| crystal | space group | case | theory | formation energy [eV] |
|---|---|---|---|---|
| SnK2SeTe | P-1, triclinic | neutral potassium monovacancy (V_K) (6-fold site), 30-atom simulation cell, with respect to the elemental phases | DFT (r2SCAN) | 2.4 |
| AlGa4Cu3La2 | P-4m2, tetragonal | neutral gallium monovacancy (V_Ga) (site 2 of 3), 30-atom simulation cell, with respect to the elemental phases | DFT (PBEsol) | 2.1 |